Computed values

## Ge3Lu3Y2 (No. 63)
r²SCAN results
RMS Fermi velocity vF,rms: 2.66 10⁵ m/s

## Li2Ti3ZnBi3 (P63/mcm)
r²SCAN+rVV10 results
magnetic moment per atom: 0.00 μB/atom

## Na2Ra (No. 139)
r²SCAN results
computed band-gap energy: 0.00 eV

## BaN2Sn (No. 166)
r²SCAN results
average electron effective mass: 0.48 m_0

## AlH3Li4O2 (No. 166)
HSE results
computed minimum vertical gap between the valence and conduction bands: 5.47 eV

## Lu2MgSe4 (Fd-3m)
r²SCAN+rVV10 results
lowest Γ-point optical vibrational wavenumber: 45 1/cm
highest vibrational frequency: 296 1/cm

## La2Pt (No. 62)
r²SCAN results
magnetic moment per atom: 0.00 μB/atom

## RbK2Au3Sb2 (R-3m)
HSE results
computed band-gap energy: 1.38 eV